Computed values

An O atom (bonded to 3 Ga at 1.83 to 1.98 Å) in gallium zinc oxide (amorphous, 5 Ga per 1 Zn) (defect-free, melt-quenched sample 8) was studied in HSE06 on r²SCAN geometries (remark: such values missed their lab check; a learned potential made the glass), where its ¹⁷O quadrupole coupling constant (C_Q) equals 6.27 MHz.
Within HSE06 on r²SCAN+rVV10 geometries, sphalerite-type ZnO with Zr occupying 4.17% of the cation sublattice and compensating vacancies occupying 4.17% of it (zero pressure, one Zn₄₄Zr₂O₄₈ SQS) (remark: not checked against measurements) is found to have a VBO vs. wurtzite phase, anion-site alignment of -0.02 eV and a ΔCBM vs. wurtzite, anion alignment of -0.12 eV.
A Ga atom (bonded to 3 N at 1.87 to 1.88 Å; 2.4 Å from the defect's centre; 3.3 Å into the Al0.25Ga0.75N from the interface at the Ga face (0001) of Al0.25Ga0.75N) at an N vacancy (charge +3; 4.0 Å into the Al0.25Ga0.75N from the interface at the Ga face (0001) of Al0.25Ga0.75N) in a stack of Al₂O₃ film on the Al₀.₂₅Ga₀.₇₅N(0001) substrate was studied in r²SCAN ΔSCF on HSE06 geometries (remark: atoms' shifts narrowly missed their lab check; one small model of the interface; the glass has partly ordered), where its XPS binding-energy shift of Ga 2p from the same atom's defect-free value equals 1.89 eV.
the wet-etch step in which acid hydrolysis with H₃O⁺(aq) breaks the B-O bond of B(OH)₂-OSi(OH)₃ (model cluster for borosilicate glass) (associative pathway, 4 additional explicit waters, etchant concentration 1 mol/L) was studied in r²SCAN-D4/SMD//B3LYP-D4 (remark: this method missed its lab check; probably too high, as the hydronium must stay beside the bond), where its Δ‡G at 25 °C (greatest increase from the reactants or any preceding local minimum) equals 56.6 kJ/mol and its log10 of the per-bond transition state theory rate in s⁻¹ at 25 °C in 1 M etchant equals 2.9.
A Ga atom (neighbours O at 1.82, 1.84, 1.88 and 1.88 Å; nearest metal In at 3.26 Å; 2.66 Å from the defect) at interstitial H (charge +1; as a hydroxyl; nearest metals Ga at 2.3 Å, Zn at 2.5 Å, Ga at 2.7 Å, In at 2.7 Å and Ga at 3.0 Å) in amorphous 3:2:1 indium-gallium-zinc oxide was studied in LAK ΔSCF on r²SCAN geometries (remark: not checked against measurements; a learned potential made the glass; without the cell's charged background, about 0.2 eV higher per unit of positive charge), where its Ga 2p core-level binding energy shift relative to the Ga average in the defect-free film equals 0.10 eV.
Within r²SCAN+rVV10, a ferroelectric o-phase (Pca21) ZrO₂ (001) layer between two grounded B-terminated TiB₂ (0001) contacts (sharp-interface monodomain model, 8 cation planes, TiB₂ (AlB₂ prototype) strained to the film's in-plane cell, cubic fluorite reference for P) (remark: not checked against measurements) is found to have a ratio of the out-of-plane polarization in the middle of the film to that of the bulk of 116 %.
a single Ge adatom on Mg(0001) was studied in transition-state theory on RPBE with r²SCAN+rVV10's prefactor (remark: the same calculation in r2SCAN+rVV10 missed its lab check on barriers; only a scale, as the barrier is under 3 kT), where its jump rate per path along the easiest diffusion direction at 100 °C equals 1.6e+11 s⁻¹, its jump rate per path along the easiest diffusion direction at 250 °C equals 3.5e+11 s⁻¹ and its jump rate per path along the easiest diffusion direction at 400 °C equals 5.5e+11 s⁻¹.
The reaction Ge2H6(g) → GeH3* + GeH3* (dissociative adsorption) at the two atoms of one dimer (bare Si and bare Si) on otherwise H-covered Si0.75Ge0.25(001)-2×1 (2.41 nm² cell) was studied in rev-vdW-DF2//r²SCAN+rVV10 (remark: not checked against measurements; one random arrangement of the alloy), where its adsorption energy prior to reaction, negative for binding equals -0.51 eV and its reaction energy relative to the separated reactants, product at the best site found equals -2.45 eV.
(Hf, C)-codoped Al₀.₆₇Sc₀.₃₃N in the layered hexagonal structure (buckling fixed at zero, 4.17% cation and 4.17% anion substitution, respectively) (zero pressure, one Al₃₀Sc₁₆Hf₂C₂N₄₆ SQS) was studied in LDA (remark: not checked against measurements), where its energy difference from the wurtzite phase, E − E_wurtzite equals 33.9 meV per formula unit.
Within LDA, wurtzite ZnO with In on 8.33% of the cation sites and compensating vacancies on 4.17% of the cation sites (stress-free, one quasi-random Zn42In4O48 cell, single domain) (remark: the same calculation in r2SCAN+rVV10 missed its lab check) is found to have a d33 piezoelectric coefficient of 25.1 pm/V, a d31 piezoelectric coefficient of -9.9 pm/V, a d15 piezoelectric coefficient of -13.0 pm/V and a d33,f of a substrate-clamped film along the c axis of 12.95 pm/V.
Within harmonic transition-state theory on RPBE//rev-vdW-DF2, the elementary step Si₃H₈(ads) + F(ads) → SiH₃SiH₂SiH₂(ads) + HF(ads) on C54-TiSi₂(111) (Si termination) precovered with 13.2 F nm⁻² (surface cell area 1.36 nm²) (remark: the surface itself rearranges; the layer rearranges into a lower form than its reference; it may split as it lands; the layer has a lower arrangement that the search missed; the barrier may be too high, as the path starts above the reactants' lowest state; the search may have missed a lower arrangement of the layer; may include a further rebuilding of the surface; the layer is metastable; may be too fast, as any rise to the separated fragments isn't counted) is found to have a log10 of the forward rate constant in s⁻¹ at 200 °C, per site at unit coverages of -16.5, a log10 of the forward rate constant in s⁻¹ at 300 °C, per site at unit coverages of -11.6 and a log10 of the forward rate constant in s⁻¹ at 400 °C, per site at unit coverages of -8.1.
The reaction NH3(g) + CH3* → NH2* + CH4(g) (exchange with a surface group; the molecule's H atom bonds to the surface group's C atom, and the rest of the molecule stays on the surface) at a surface Ga atom on otherwise H-capped GaN(0001) (in-plane strain ε = −3.0%) (three-quarters of the surface atoms H-terminated, an adjacent Ga among them, A = 0.99 nm² per cell) was studied in transition-state theory on ωB97M-V//r²SCAN+rVV10 (remark: not checked against measurements), where its log10 of the reaction rate per free site in s⁻¹ from the gas at 1 Torr and 700 °C equals 3.4, its log10 of the reaction rate per free site in s⁻¹ from the gas at 1 Torr and 900 °C equals 3.2, its log10 of the reaction rate per free site in s⁻¹ from the gas at 1 Torr and 1100 °C equals 3.1, its log10 of the rate constant in s⁻¹ from the adsorbed state at 700 °C equals 5.0, its log10 of the rate constant in s⁻¹ from the adsorbed state at 900 °C equals 6.4 and its log10 of the rate constant in s⁻¹ from the adsorbed state at 1100 °C equals 7.4.
Within DD-r²SCAN, the Ga–Ga complex (Ga_Mg–Ga_Mg) in rock-salt magnesium oxide (lowest-energy structure taken separately for each charge) (remark: the pair may not be bound; not checked against measurements) is found to have a lowest principal value of the elastic dipole tensor for q = -2, E_F = E_VBM (positive = expansive) of 27.8 eV, a middle eigenvalue of the elastic dipole tensor, charge state -2, E_F at the valence band maximum (positive for lattice expansion) of 32.6 eV and a P_1 in the -2 charge state for E_F = E_v (elastic dipole principal values ordered P_1 ≥ P_2 ≥ P_3, positive for dilatation of the crystal) of 39.0 eV.
LuAlSi in Cmcm was studied in RPBE + Boltzmann transport (remark: the same calculation in r2SCAN missed its lab check), where its ρ_ph along the a axis at 295 K equals 11.6 μΩ·cm, its phonon-limited electrical resistivity along b at 295 K equals 28.0 μΩ·cm, its ρ_c(295 K), phonon-limited equals 15.4 μΩ·cm and its orientationally averaged phonon-limited resistivity at 295 K equals 16.1 μΩ·cm.
Within RPBE//r²SCAN+rVV10, the reaction SiCl4(g) → SiCl3* + Cl* (dissociative adsorption; SiCl3 goes to the Ge atom and Cl to the Sn atom) at neighbouring atoms of two dimers in one row (bare Ge and bare Sn) on otherwise H-covered Ge(001)-2×1 (2.56 nm² cell) (remark: r2SCAN+rVV10 missed its lab check on barriers; a lower path may exist) is found to have an E_a (relative to the adsorbed state) of 0.48 eV, an E_TS − E(separated reactants) of 0.86 eV, an E_a,rev (from an intermediate) of 1.51 eV and an overall energy barrier (largest rise from any state to a later one) of 0.86 eV.
Within r²SCAN+rVV10, a vacuum-separated Hf₀.₅Zr₀.₅O₂ (112) slab containing 8 cation planes and constructed from the tetragonal structure (space group P42/nmc) (orientation given in the axes of a 3.6 × 3.6 × 5.2 Å cell, Hf planes alternating with Zr planes, 1 HF per surface, in-plane cell area 37 Å²) (remark: not checked against measurements; it may have no barrier to the lower form; only metastable) is found to have a relative energy (vs. this slab's lowest-energy structure found) of 44 meV per cation.
Ga on Si's site next to interstitial O in 4H-SiC in P63mc (4H polytype, charge 0, Cs symmetry, local vibrational mode: the highest of 2, mainly a stretch of C-O) was studied in HSE06 at r²SCAN's lattice, where its wave number within the harmonic approximation equals 1328 1/cm.
An O atom (bonded to 3 In and 1 Zn at 1.97 to 2.21 Å) in amorphous 5:1:6 indium-gallium-zinc oxide (defect-free, melt-quenched sample 7) was studied in HSE06 on r²SCAN geometries (remark: such values missed their lab check; a learned potential made the glass; the sign means little, as η is near 1), where its ¹⁷O quadrupole coupling constant (C_Q) equals 1.71 MHz.
a regular As-As bond with added H and OH near the interface of Al2O3 on As-terminated In0.5Ga0.5As(001) (distance from interface 1 1.2 Å, within In₀.₅Ga₀.₅As, upper (001) face ending in As and adjoining Al₂O₃) was studied in HSE06 (remark: one site in one model; this method missed its lab check), where its Fermi-contact term A_iso for As-75, atom of highest spin density, q = -1 equals 247.4 MHz.
Within ωB97X-D3(BJ), the gas-phase abstraction SiH(N(CH3)2)3 + Cl → SiH(N(CH2)(CH3))(N(CH3)2)2 + HCl is found to have a distance between the C and H atoms of the reacting bond in the first reactant of 1.10 Å, a Mayer bond order of the reacting C-H bond in the first reactant of 0.95 and a C Hirshfeld charge (reaction site, first reactant) of -0.06 e.
Within HSE06, the Be–As complex (Be_Ga–As_Ga) in zinc-blende gallium arsenide in F-43m (lowest-energy structure taken separately for each charge) is found to have a lowest principal value of the elastic dipole tensor for q = -1, E_F = E_VBM (positive = expansive) of -2.5 eV, a middle eigenvalue of the elastic dipole tensor, charge state -1, E_F at the valence band maximum (positive for lattice expansion) of -2.0 eV and a P_1 in the -1 charge state for E_F = E_v (elastic dipole principal values ordered P_1 ≥ P_2 ≥ P_3, positive for dilatation of the crystal) of 0.6 eV.
Within LAK with a full core hole on r²SCAN geometries, an O atom (neighbours Ga at 1.95 Å (which has 4 O), Zn at 1.95 Å (4 O), Zn at 1.96 Å (4 O), Zn at 2.02 Å (4 O)) in gallium zinc oxide (amorphous, 1 Ga per 5 Zn) (quenched structure 3, no defects, broadening of 1 eV, energy axis shifted so the ZnO peak matches experiment) (remark: such values missed their lab check; a learned potential made the glass) is found to have an onset energy of the oxygen K-edge NEXAFS spectrum at the 0.25 Mb level of 532.51 eV, an E_centroid (O K-edge XAS, 528–548 eV) of 538.74 eV, an E_peak (O K-edge XAS, peak 1 of 3) of 534.9 eV, an O K-edge absorption peak energy (2nd of 3 peaks) of 537.1 eV and an O K-edge XANES peak position (peak 3 of 3) of 543.0 eV.
Within CCSD(T)//ωB97X-D3(BJ), the gas-phase ligand-exchange reaction WH₂F₄ + AlH₃ → WH₃F₃ + AlH₂F (remark: not checked against measurements) is found to have a reaction enthalpy ΔH_r (298 K) of -114.9 kJ/mol.
Si-N bond rupture at Si(NH₂)₂-NH in the Si(NH₂)₂NH(SiH₂NH)₃ ring by F⁻ in aqueous solution, as a cluster model of SiN_x (associative pathway, 3 additional explicit waters, etchant concentration 1 mol/L) was studied in PBE0-D3(BJ)/SMD//B3LYP-D4 (remark: this method missed its lab check), where its Gibbs free energy change from the isolated reactants to transition state 3 (silicon–nitrogen bond scission) at 25 °C equals 85.4 kJ/mol and its free energy of the product complex with respect to the isolated reactants at 25 °C equals 10.2 kJ/mol.
Within r2SCAN, interstitial Zn in Ti2AlN in P63/mmc is found to have a q_Bader(Zn) of -2.39 e, an atomic magnetic moment of zinc of 0 μB, a relaxation volume ΔV_rel of 10.3 Å³, a nearest Zn–Al separation of 2.24 Å and a nearest Zn–Ti separation of 2.77 Å.
Within RPBE ΔSCF on r²SCAN+rVV10 geometries, an Al atom (bonded to 4 Co of the surface) of the adsorbed product of the step AlMe* → Al* + Me* (earlier: AlMe3 monomer dissociates at its bond to Me, then the fragment gives Me to the face) on bare Co(0001) surface (surface coverage 1.19 nm⁻²) (remark: its lab check passed, but had no case like this; its calibration, in a metal, may not carry over; the product may have lower forms) is found to have a BE(Al 2p3/2) relative to the Fermi edge with single-line experimental calibration of 72.25 eV.
An In atom (bonded to 6 O; 3.38 Å from the defect) at an O vacancy with two H 2.2 and 4.7 Å away (charge +2; as one H on metal and a hydroxyl; the missing O was bonded to 2 In, 1 Ga and 1 Zn; the metals nearest to the vacant site are Zn at 2.0 Å, Ga at 2.1 Å, In at 2.5 Å, In at 2.9 Å and Ga at 3.2 Å) in amorphous 1:2:1 indium-gallium-zinc oxide was studied in r2SCAN (remark: such values missed their lab check, which had only other elements; a learned potential made the glass; the sign means little, as η is near 1), where its C_Q(¹¹⁵In) equals -155 MHz and its EFG asymmetry parameter η equals 0.93.
Within ωB97M-V/SMD//B3LYP-D4, the fourth intermediate in the aqueous cleavage of the Ge-N bond of GeF3-NHGe(OH)3 (a cluster model of the oxidised surface of a nitride of Ge) by HF2⁻ (3 further explicit waters, etchant at 1 mol/L, associative path; at this point: adduct) is found to have a Ge-N Wiberg bond order (bond to the leaving group) of 0.46, an IAO charge on the central Ge atom of 1.83 e, an IAO partial charge of the leaving nitrogen atom of -0.89 e and a Ge-O WBO (newly formed bond) of 0.54.
an extra Pt atom in hydrogenated amorphous silicon carbonitride (SiCN:H) with 39% H (charge +1, Fermi level at mid-gap, mean over cells' lowest sites) was studied in r2SCAN (remark: not checked against measurements; the glass is a bond-switching model), where its solution energy relative to bulk Pt equals 2.43 eV and its E_sol (ref. free Pt atom) equals -3.24 eV.
Within B3LYP-D4/C-PCM, the transition state of the first step in aqueous-phase Ti-O cleavage of the TiO₂ model compound Ti(OH)₃-OTi(OH)₃ by F⁻ (1 further explicit water, etchant at 1 mol/L, a path on which the metal first binds the new group; at this point: Ti-F forms) is found to have an interatomic distance r(Ti-O) for the bond to the departing group of 1.826 Å, an imaginary frequency magnitude of 133 1/cm, a length of the forming Ti–F bond of 2.674 Å and an angle between the forming bond and the leaving-group bond of 81 deg.
Within r²SCAN with HSE06 band edges + a polaron self-interaction correction, a substitutional Na impurity at the Mg site (Na_Mg) in MgZn₃Se₄ in P-43m (ordered alloy) (remark: not converged with the cell's size; the host's gap may be too narrow; this method missed its lab check) is found to have an acceptor ionization energy (0/-1) of 0.60 eV and a (0/-1) defect level below the bottom of the conduction band of 2.04 eV.
Within HSE06, the H–Mg complex (Hᵢ–Mg_Ti) in anatase titanium dioxide (charge 0, spin 1/2, about Cs symmetry, nucleus: Mg with 6 O at 2.04 to 2.18 Å, part of the defect, 2.18 Å from the atom with the most spin) (remark: this charge is never the stable one; the isotropic part lacks core polarization) is found to have a ²⁵Mg principal hyperfine coupling constant of smallest magnitude of 0.95 MHz, a ²⁵Mg A-tensor eigenvalue ranked second by absolute value of 1.71 MHz and a magnesium-25 hyperfine interaction along the principal axis of strongest coupling of 1.75 MHz.